First-principles data

[r2SCAN+rVV10] N,N'-di-tert-butylacetamidine adsorbed on bare Cu(111), undissociated, 0.67 molecules/nm²: shortest bond from adsorbate N to surface Cu = 2.30 Å, largest change in C-N bond length on adsorption = 0.068 Å, largest change in N-H bond length on adsorption = 0.012 Å, largest change in C-C bond length on adsorption = -0.011 Å